r2SCAN+U gives RbFe(SO4)2 (C2/m, #12) a number of electrons in occupied 2p states per O atom of 4.9 and a centre of gravity of the occupied O 2p states with respect to the top of the valence band of -2.89 eV.

r²SCAN gives ZnIn6Ga (Amm2, #38) a number of electrons in occupied 3d states per Zn atom of 10, an occupied Zn 3d band centre relative to EF of -7.48 eV, a number of electrons in occupied 5s states per In atom of 1.3, an occupied In 5s band centre relative to EF of -4.69 eV, a number of electrons in occupied 5p states per In atom of 1.8 and an occupied In 5p band centre relative to EF of -3.69 eV.

r²SCAN gives YHf3Ir2 (Pmc21, #26) a number of electrons in occupied 4d states per Y atom of 2.1, an occupied Y 4d band centre relative to EF of -2.23 eV, a number of electrons in occupied 5d states per Hf atom of 2.9, an occupied Hf 5d band centre relative to EF of -2.42 eV, a number of electrons in occupied 5d states per Ir atom of 7.9 and an occupied Ir 5d band centre relative to EF of -3.24 eV.

r2SCAN+rVV10 predicts that C13H17ClN4O4 (P21, #4) has a number of electrons in occupied 2p states per N atom of 3.3, a centre of gravity of the occupied N 2p states with respect to the top of the valence band of -4.92 eV, a number of electrons in occupied 3p states per Cl atom of 5.2 and a centre of gravity of the occupied Cl 3p states with respect to the top of the valence band of -2.35 eV.